Computed values

We ran PET-OMat-S (machine-learned potential) on Co3Ir2Si10 (space group R-3m) and found that its E_f is -0.45 eV/atom. We ran DFT (PBE) on Pt3CoGe2Si2 (space group Pm) (remark: doubtful: it includes the strain energy of another functional's geometry) and found that its E_f is -0.50 eV/atom. When Nb7WCN5 (space group Amm2) is calculated with DFT (PBE), the E_f is -0.83 eV/atom. When Ag6ZnSn (space group Pmm2) is calculated with DFT (r2SCAN), the E_f is 0.02 eV/atom. We ran MACE-MPA-0 (machine-learned potential) on YGaO3 (space group R32) (R32 order with 57% unlike pairs) and found that its E_f is -2.71 eV/atom. When In2GaAlO6 (space group P-6m2) is calculated with PBE+D3 (remark: doubtful: it includes the strain energy of another functional's geometry), the E_f is -2.02 eV/atom. When ErSbO4 (space group I-4m2) is calculated with DFT (PBEsol), the E_f is -2.28 eV/atom. Experimentally, TiC (Fm-3m) has a formation enthalpy of -184.1 kJ/mol (NaCl type, 298 K). We ran DFT (PBEsol) on rock-salt TiC (space group Fm-3m) and found that its E_f is -0.90 eV/atom. We ran vdW-DF on SnGeSi2N4 (space group I-4) and found that its E_f is -0.31 eV/atom. We ran DFT-LDA on CdHfCl6 (space group R-3m) (remark: doubtful: it includes the strain energy of another functional's geometry) and found that its E_f is -1.65 eV/atom. In experiments on Ag2S (rhombic, P21/c), the formation enthalpy is -32 kJ/mol (298 K). When Ag2S (space group Pn-3m) is calculated with DFT (PBE), the E_f is -0.06 eV/atom. We ran DFT (PBE) on RuFe2BC (space group Pnnm) and found that its E_f is 0.08 eV/atom. When SrSc2ZrO6 (space group R32) is calculated with DFT (PBE) (remark: doubtful: it includes the strain energy of another functional's geometry), the E_f is -3.42 eV/atom. We ran DFT (PBEsol) on Sc5AlN6 (space group C2/m) (remark: doubtful: it includes the strain energy of another functional's geometry) and found that its E_f is -1.91 eV/atom. We ran SevenNet-0 (machine-learned potential) on Hf2ZrNbO8 (space group Pmm2) and found that its E_f is -3.17 eV/atom. We ran DFT (PBEsol) on ordered Zr0.5Hf0.5O2 (space group C2) and found that its E_f is -3.25 eV/atom. When Ga2AlSbAs2 (space group I-4m2) is calculated with PET-OMAD-S (machine-learned potential), the E_f is -0.27 eV/atom. When Mg2SnSiO6 (space group R3) is calculated with RPBE (remark: doubtful: it includes the strain energy of another functional's geometry), the E_f is -2.14 eV/atom. We ran rVV10 on Ba2BiTaO6 (space group Pmm2) and found that its E_f is -2.64 eV/atom. We ran PET-OMat-S (machine-learned potential) on TaCoCuAl (space group P4mm) and found that its E_f is -0.26 eV/atom. When Al2GaN3 (space group Pm) is calculated with PET-MAD-S 1.6 (machine-learned potential), the E_f is -1.32 eV/atom. Experiment gives WSe2 (P63/mmc) a formation enthalpy of -185.5 kJ/mol (powder, 298.15 K, fluorine combustion calorimetry). When 2H-WSe2 is calculated with PET-MAD-S 1.6 (machine-learned potential) (remark: doubtful: it includes the strain energy of another functional's geometry), the E_f is -0.61 eV/atom. We ran MS2 on Nb2Cu3Ag (space group R-3m) (remark: doubtful: it includes the strain energy of another functional's geometry) and found that its E_f is 0.25 eV/atom. We ran DFT-LDA on GeSn2N4 (space group P21/m) and found that its E_f is -0.06 eV/atom.